First-principles data

r²SCAN+SOC predicts that an Ag substitutional on Mg (Ag_Mg) (site 1 of 2) in ordered Mg0.5Hg0.5S (P1, no. 1) (substitution level 1/8) (remark: doubtful: it includes the strain energy of another functional's geometry) has a substitution energy E_sub of 3.98 eV.
r²SCAN+rVV10 gives Sn substituting for Pb in tetragonal PbTiO3 (P4mm) (1 in 8) a substitution energy E_sub of 0.37 eV.
HSE06 gives a substitutional Cr atom (Cr_Cu) in fcc Cu (substitution level 1/27) (remark: doubtful: it includes the strain energy of another functional's geometry) a substitution energy E_sub of 0.45 eV.
PBEsol predicts that Zr substituting for Al (site 2 of 3) in FeAl6 (Cmcm) (1 in 24) has a substitution energy E_sub of -0.37 eV.